Calculations on Sc2Co3Pt (R-3m) with PBEsol+SOC yield a magnetic moment of 0.49 μ_B/atom.

With r2SCAN+rVV10, we obtain for Pt3Ni (Pm-3m) (lattice parameters set to TaPt3 values) a magnetic moment of 0.49 μ_B/atom.

Calculations on corundum V2O3 (R-3c) with vdW-DF-cx yield a magnetic moment of 0.42 μ_B/atom.

Calculations on Co2Gd2Si3Ge3 (C2) with HSE yield a magnetic moment of 1.39 μ_B/atom.

With r²SCAN, we obtain for Ni5Cr (P4/mmm) a magnetic moment of 0.61 μ_B/atom.

With GGA-PBEsol, we obtain for InCr2B (P63/mmc) a magnetic moment of 0.16 μ_B/atom.

Calculations on Al2Co2Ti (I4/mmm) with PBEsol+SOC yield a magnetic moment of 0.51 μ_B/atom.

Calculations on ZnCuNiZr (F-43m) (lattice parameters set to TiNiCuZn values) with r²SCAN yield a magnetic moment of 0.00 μ_B/atom.